r2SCAN meta-GGA predicts that LuY₂LaO₆ in P3m1, #156 has a formation energy per atom of -3.75 eV atom⁻¹.